Calculated properties

Mg3La/ZnO(10-10) interface by r2SCAN meta-GGA -> specific interfacial energy -3.35 J m⁻²
Mg2Ge(111) [Fm-3m]/As2Te3(001) [C2/m] by r2SCAN+rVV10 with HSE06 band edges -> barrier height for holes going from Mg2Ge to As2Te3 0.36 eV, barrier height for electrons going from As2Te3 to Mg2Ge 0.12 eV
W2B(001) [I4/mcm] contact on Rb2Se3(010) [Cmc21] by r2SCAN+rVV10 with HSE06 band edges (remark: this method failed a lab check: a barrier's change between two metals on one substrate) -> Schottky barrier Φ_n 0.66 eV, Schottky barrier Φ_p 0.88 eV
LaSc0.75Al0.25O3/Sr0.5Ba0.5TiO3 interface, pseudomorphic on Sr0.5Ba0.5TiO3(001) by a dielectric-dependent hybrid+SOC -> barrier height for holes going from LaSc0.75Al0.25O3 to Sr0.5Ba0.5TiO3 -0.298 eV, calculated band gap of LaSc0.75Al0.25O3 6.302 eV, calculated band gap of Sr0.5Ba0.5TiO3 3.286 eV
SrCN2(01-12) [R-3m] covered by NdScO3(100) [Pnma] by r2SCAN+rVV10 -> work of separation per unit area 1.22 J m⁻², minimum distance across the interface d_min 2.42 angstrom, dipole potential step across the interface 0.58 eV
C49-TiSi2/Si(001) interface, with Y segregation by r2SCAN with HSE06 band edges (remark: this method failed its lab check) -> Schottky barrier Φ_n 0.49 eV, Schottky barrier Φ_p 0.63 eV
BiScO3/SrSnO3 interface, pseudomorphic on SrSnO3(001) by a dielectric-dependent hybrid+SOC (remark: this method failed a lab check: barrier for electrons) -> barrier height for electrons going from BiScO3 to SrSnO3 -0.547 eV
Sr2Nb2O7(010) [Cmc21]/AlInP2(100) [P-4m2] [zincblende (110)] by r2SCAN+rVV10 with HSE06 band edges -> barrier height for holes going from Sr2Nb2O7 to AlInP2 -3.72 eV, barrier height for electrons going from AlInP2 to Sr2Nb2O7 -1.85 eV